## BiSnCu$_{4}$ (F$\bar{4}$3m)
WC results
density of states N(E) averaged over approximately E$_{F}$ ± 0.2 eV: 0.332 states/eV per atom

## GeZr2O6 (Cm)
DFT-PBEsol results
remark: without LO-TO splitting
ω$_{max}$(Γ): 769 1/cm

## Ti$_{2}$BC (Amm2)
PBEsol+DMFT results
highest long-lived on-site d-electron moment in the paramagnetic (PM) phase: 0.069 Bohr magnetons
max. instantaneous d moment: 1.579 Bohr magnetons
mass enhancement m*/m: 1.121

## Mo$_{2}$Ta (Cmmm)
hybrid DFT (HSE06) results
density of states N(E) averaged over approximately E$_{F}$ ± 0.2 eV: 0.410 states/eV per atom

## YSmO$_{2}$Br$_{2}$ (Imma)
M05-2X results
largest on-site spin moment: 4.937 Bohr magnetons

## GaInNAs (Pmn2$_{1}$)
PET-OMat-S (machine-learned potential) results
E$_{f}$: -0.11 eV/atom

## AuLiZn$_{6}$Pt$_{4}$ (I4/mmm)
DFT (r2SCAN) results
density of states N(E) averaged over approximately E$_{F}$ ± 0.4 eV: 0.213 states/eV per atom
Hill-averaged shear modulus G$_{H}$: 54.92 GPa
Young's modulus (Voigt–Reuss–Hill average): 146.4 GPa
single-crystal elastic constant C11: 218.5 GPa
single-crystal elastic constant C12: 103.2 GPa
single-crystal elastic constant C13: 128.7 GPa

## Sb4Se4Br3Cl (P3m1)
PET-OMat-S+D3(BJ) (machine-learned potential) results
single-crystal elastic constant C44: 7.66 GPa
highest zone-center phonon frequency of the computed cell: 216.5 1/cm
energy relative to the composition-weighted average of SbSeCl and SbSeBr in their P3m1 forms: 0.693 meV per atom
Voigt-Reuss-Hill Poisson ratio ν$_{VRH}$: 0.278

## Cd$_{3}$ZnTe$_{3}$Se (R3m)
DFT-PBEsol results
bulk modulus B$_{0}$: 46 GPa

## TiHf3B4 (Pmm2)
DFT (r2SCAN) results
density of states N(E) averaged over approximately E$_{F}$ ± 0.2 eV: 0.490 states/eV per atom

## Ga$_{2}$LaGe$_{2}$ (I4/mmm)
BEEF-vdW results
density of states N(E) averaged over approximately E$_{F}$ ± 0.2 eV: 0.381 states/eV per atom

## RhFe$_{2}$V (I4/mmm)
RPA@PBEsol results
remark: doubtful: it includes the strain energy of another functional's geometry
E$_{f}$: -0.08 eV/atom

## HfSc$_{2}$In (P4/mmm)
DFT-PBEsol results
bulk resistivity at room temperature: 39.0 μΩ-cm

## CdKCsO$_{2}$ (C2/m)
N12 results
directionally averaged hole effective mass (harmonic mean): 2.988 m_e

## RbCs$_{3}$S$_{2}$ (P$\bar{4}$m2)
DFT (LDA) results
E$_{f}$: -1.12 eV/atom

## Al$_{2}$La$_{2}$Se (R$\bar{3}$m)
DFT (r2SCAN) results
bulk resistivity at room temperature: 62.9 μΩ-cm